Calculated properties

Ge3Si8C [Cm], -1.5% uniaxial strain along [100] by GFN1-xTB (tight binding) (remark: doubtful: so small a gap may close between the k-points) => calculated band gap 0.10 eV
ordered Mg0.5Zn0.5O [Cm], +1% biaxial strain in the (010) plane by DFT-PBEsol => electron effective mass 0.26 m_e
cubic perovskite potassium nickel trifluoride, +2.4% uniaxial strain along [110], other dimensions held by PBEsol+U => largest spin moment on one atom 1.806 μB [measured: unstrained KNiF3 (perovskite, Pm-3m): ordered moment = 1.9 μB (for Ni, neutron diffraction)]
SrGaAl2Si [P-3m1] by DFT-PBE => density of states within about 0.2 eV of the Fermi level 0.306 states/eV per atom, shear modulus (Hill average) 25.63 GPa, Young's modulus (Hill average) 65.91 GPa, elastic constant C11 93.12 GPa, elastic constant C12 44.28 GPa, elastic constant C13 26.01 GPa